DFT results

DD-RSH-CAM run on CaF2 [Fm-3m], B on F's site (remark: this charge state isn't settled) finished: shortest B–Ca separation, defect charge -4 = 2.42 Å, Δr(B) from the lattice site, q = -4 = 0.94 Å